Simulation summary

Within r²SCAN+rVV10, Ga2HgSi6S2 (P-3m1) is found to have a calculated lowest direct bandgap of 0.89 eV.
NbAlO3 (C2/m) was studied in HSE06 hybrid DFT, where its calculated lowest direct bandgap equals 1.38 eV.
LiLaAlSbO6 (P312) was studied in r2SCAN meta-GGA, where its calculated lowest direct bandgap equals 4.70 eV.
W15Te6Se10S14 (P-6) was studied in HSE06+D3, where its calculated lowest direct bandgap equals 0.97 eV, its calculated E_g (with SOC) equals 0.80 eV, its calculated density equals 9.08 g cm⁻³ and its ΔE vs. competing phases equals 35 meV per atom.
ZnLiNaTe2 (P3m1) was studied in r2SCAN meta-GGA, where its calculated lowest direct bandgap equals 1.40 eV.
Within HSE06 hybrid DFT, In2CdCs4Si20 (P4_2/mmc) is found to have a calculated lowest direct bandgap of 1.15 eV, a calculated E_g (with SOC) of 0.99 eV, a calculated density of 3.88 g cm⁻³ and a ΔE vs. competing phases of 11 meV per atom.
Ga2BeGeN4 (I-42m) was studied in HSE06 hybrid DFT, where its calculated lowest direct bandgap equals 3.89 eV.
calcium plumbate (Pbam) was studied in HSE06 hybrid DFT, where its calculated lowest direct bandgap equals 3.06 eV.
Al2CS (I-42d) was studied in HSE06 hybrid DFT, where its calculated lowest direct bandgap equals 2.52 eV and its calculated density equals 2.68 g cm⁻³.
InSbO3 (Pnma) was studied in r²SCAN+rVV10, where its calculated lowest direct bandgap equals 2.41 eV.
Within HSE06 hybrid DFT, CrCu3S3 (R-3) is found to have a calculated lowest direct bandgap of 1.23 eV.
Nb2Ta2SrNa2O8 (Amm2) was studied in HSE06 hybrid DFT, where its calculated lowest direct bandgap equals 2.45 eV, its calculated density equals 7.47 g cm⁻³ and its ΔE vs. competing phases equals 84 meV per atom.
Within HSE06 hybrid DFT, In2AsP (P-4m2) is found to have a calculated lowest direct bandgap of 0.83 eV, a calculated density of 5.15 g cm⁻³ and a ΔE vs. competing phases of 7 meV per atom.
Within HSE06 hybrid DFT, GaInTe5 (I-4) is found to have a calculated lowest direct bandgap of 1.54 eV and a calculated E_g (with SOC) of 1.46 eV.
Within HSE06 hybrid DFT, Lu2O4 (P-3m1) is found to have a calculated lowest direct bandgap of 4.89 eV.
Cs5RbIn2Bi2As2 (C2/m) was studied in HSE06 hybrid DFT, where its calculated lowest direct bandgap equals 0.94 eV and its calculated E_g (with SOC) equals 0.60 eV.